hybrid DFT (HSE06) run on V_O with 2 N substituting for 2 adjacent O, near the amorphous HfO2/amorphous In2O3 interface, 1.0 Å into the a-HfO2 from interface 1 (remark: one site in one model; a metastable level; involves a charge at which two N have bonded as N2 or its anion; a nearby site is lower; a lower state of another sort isn't counted; the defect moves or rebonds away from this site; includes a wider rearrangement of the stack; this method missed its lab check) finished: +4/+3 trap level above the valence band edge of amorphous In2O3 = 1.45 eV